According to DFT (PBEsol), tetragonal AgLa$_{2}$Zn$_{3}$Al$_{4}$ (P-4m2) has a lowest zone-centre optic mode frequency (negative when imaginary) of 67.33 cm^-1, a 300 K lattice-scattering resistivity in the basal plane of 17.18 μΩ-cm, a phonon-limited resistivity along the c axis at 300 K of 24.39 μΩ-cm, an electron-phonon mass enhancement parameter λ of 0.302 and an electron mean free path at 300 K of 8.931 nm.

According to MACE-MPA-0 (machine-learned potential), RbCeS2 (R-3m) (+2.4% uniaxial strain along [1-100], other dimensions held) has a lowest zone-centre optic mode frequency (negative when imaginary) of 60.57 cm^-1.

According to MACE-MPA-0 (machine-learned potential), tetragonal LaAuPdGe$_{2}$ (I-4m2) has a lowest zone-centre optic mode frequency (negative when imaginary) of 35.02 cm^-1.

According to SevenNet-l3i5 (machine-learned potential), orthorhombic NbMoRh$_{2}$Pt$_{2}$Zn$_{2}$ (C222) has a lowest zone-centre optic mode frequency (negative when imaginary) of 49.21 cm^-1.

At the r2SCAN meta-GGA level, cubic Sn$_{3}$MnO (Pm-3m) shows a lowest zone-centre optic mode frequency (negative when imaginary) of -114.8 cm^-1.

According to SevenNet-0 (machine-learned potential), tetragonal K$_{2}$AlH$_{5}$ (P4/mmm) has a lowest zone-centre optic mode frequency (negative when imaginary) of 84.31 cm^-1.

According to PET-OMAD-S (machine-learned potential), orthorhombic ordered InP$_{0.5}$Sb$_{0.5}$ (Pmn2$_{1}$) has a lowest zone-centre optic mode frequency (negative when imaginary) of 25.06 cm^-1, a lattice thermal conductivity (κ$_{xx}$ + κ$_{yy}$ + κ$_{zz}$)/3 at 300 K of 6.933 W/mK and an average κ$_{L}$ at 300 K (isotopically pure) of 6.955 W/mK.

At the HSE06 hybrid DFT level, trigonal Ta$_{2}$Os (P-3m1) shows a lowest zone-centre optic mode frequency (negative when imaginary) of 147.8 cm^-1.

According to DFT (PBEsol), rhombohedral ordered Sn$_{0.1}$Ge$_{0.3}$Si$_{0.6}$ (R3m) (+1.2% (0001) biaxial strain) has a lowest zone-centre optic mode frequency (negative when imaginary) of 46.96 cm^-1.

According to DFT (PBEsol), Mg2Zn2SnPbO8 (C2/m) has a lowest zone-centre optic mode frequency (negative when imaginary) of 80.71 cm^-1.

According to DFT (PBEsol), orthorhombic K$_{2}$PtS$_{2}$ (Immm) has a lowest zone-centre optic mode frequency (negative when imaginary) of 87.69 cm^-1, a mean electronic dielectric constant ε$_{∞}$ of 5.562 and a n$_{∞}$ (orientational average) of 2.358.

At the DFT (PBEsol) level, CdIn2O4 (P-42m) shows a lowest zone-centre optic mode frequency (negative when imaginary) of 72.39 cm^-1.

According to HSE06 hybrid DFT, rhombohedral LaAuO$_{2}$ (R-3m) has a lowest zone-centre optic mode frequency (negative when imaginary) of 84.52 cm^-1.

According to DFT (PBEsol), Cr8Al3C (P422) has a lowest zone-centre optic mode frequency (negative when imaginary) of 79.57 cm^-1.

According to PET-OMAD-S (machine-learned potential), hexagonal TiPdAl (P6$_{3}$/mmc) has a lowest zone-centre optic mode frequency (negative when imaginary) of 58.33 cm^-1.

According to PET-MAD-S 1.6 (machine-learned potential), Ca2SbH (P4/nmm) has a lowest zone-centre optic mode frequency (negative when imaginary) of 69.35 cm^-1.

According to r2SCAN meta-GGA, orthorhombic Sr$_{3}$Sn$_{2}$O$_{7}$ (Cmmm) (cell parameters taken from Ba$_{3}$Sn$_{2}$O$_{7}$) has a lowest zone-centre optic mode frequency (negative when imaginary) of -35.83 cm^-1, a mean electronic dielectric constant ε$_{∞}$ of 3.665 and a n$_{∞}$ (orientational average) of 1.914.

According to PET-OMat-S (machine-learned potential), tetragonal Mg$_{2}$Mn$_{2}$SeTe$_{3}$ (P-4m2) (remark: not the ground state) has a lowest zone-centre optic mode frequency (negative when imaginary) of 39.14 cm^-1.

According to MACE-MPA-0 (machine-learned potential), HfTi2Au2NiAl3 (Amm2) has a lowest zone-centre optic mode frequency (negative when imaginary) of 81.95 cm^-1.

According to DFT (PBEsol), Ta2NbWRu2 (Cmmm) (5 GPa) has a lowest zone-centre optic mode frequency (negative when imaginary) of 105.4 cm^-1.

According to PET-OMAD-S (machine-learned potential), trigonal KLiZnO$_{2}$ (P3m1) has a lowest zone-centre optic mode frequency (negative when imaginary) of 114.7 cm^-1, a lattice thermal conductivity (κ$_{xx}$ + κ$_{yy}$ + κ$_{zz}$)/3 at 300 K of 6.522 W/mK, a basal-plane (⊥ c) lattice thermal conductivity at T = 300 K of 7.649 W/mK, a c-axis lattice thermal conductivity at 300 K of 4.270 W/mK and an average κ$_{L}$ at 300 K (isotopically pure) of 6.636 W/mK.

At the DFT (PBEsol) level, tetragonal Ti$_{5}$Fe (P4/mmm) shows a lowest zone-centre optic mode frequency (negative when imaginary) of 92.91 cm^-1.

At the MACE-MPA-0+D3(BJ) (machine-learned potential) level, tetragonal LiBSnO$_{4}$ (I-4) shows a lowest zone-centre optic mode frequency (negative when imaginary) of 179.9 cm^-1.

According to r2SCAN meta-GGA, rhombohedral Hf$_{2}$GaC (R-3m) (uniaxial [11-20] strain of -1.5%) has a lowest zone-centre optic mode frequency (negative when imaginary) of 117.7 cm^-1.

At the DFT (PBEsol) level, orthorhombic RbNiH (Cmcm) shows a lowest zone-centre optic mode frequency (negative when imaginary) of 39.79 cm^-1.

At the HSE06 hybrid DFT level, hexagonal Ti$_{4}$AlC$_{2}$S (P-6m2) shows a lowest zone-centre optic mode frequency (negative when imaginary) of 129.8 cm^-1.

According to HSE12+SOC, tetragonal TaMn$_{2}$ (I4/mmm) has a lowest zone-centre optic mode frequency (negative when imaginary) of 187.3 cm^-1.

At the DFT (PBEsol) level, orthorhombic Mg$_{3}$RhGa$_{2}$ (Immm) (uniaxial [100] strain of +1%) shows a lowest zone-centre optic mode frequency (negative when imaginary) of 76.78 cm^-1.

According to HSE06 hybrid DFT, rhombohedral Mg$_{2}$Cd$_{5}$STe$_{6}$ (R3m) (-1.2% (0001) biaxial strain) has a lowest zone-centre optic mode frequency (negative when imaginary) of 17.39 cm^-1.

At the DFT-LDA level, cubic MnCo$_{3}$ (Pm-3m) shows a lowest zone-centre optic mode frequency (negative when imaginary) of 232.2 cm^-1.

At the HSE06 hybrid DFT level, orthorhombic Ga$_{4}$NAs$_{3}$ (Amm2) shows a lowest zone-centre optic mode frequency (negative when imaginary) of 52.86 cm^-1.

At the DFT (PBEsol) level, trigonal Hf$_{2}$V$_{4}$CN$_{5}$ (P3m1) shows a lowest zone-centre optic mode frequency (negative when imaginary) of 91.52 cm^-1.